First-principles data

| crystal | system | method | remark | result |
|---|---|---|---|---|
| antipolar Pbca ZrO2 (001) slab in vacuum (6 cation layers) | clean film indexed on a 10.1 × 5.3 × 5.1 Å cell, 1 Si_Zr per 53 Å² surface supercell, dopants at the slab centre | LDA on r²SCAN+rVV10 geometries | not checked against measurements | solution energy (taking up α-cristobalite and giving off monoclinic ZrO2) 2.070 eV per Si; magnitude of the change on doping in the vacuum-level step 0.23 eV |
| a free-standing (110) film of 6 cation layers cut from rutile (P42/mnm) GeO2 | 2×1 cell, bare, doped with 1 Si for Ge per 36 Å² cell, dopants in the outermost cation layer | one-shot HSE06 on r²SCAN+rVV10 orbitals and geometries | not checked against measurements | solution energy (taking up α-cristobalite and giving off rutile GeO2) 0.994 eV per Si |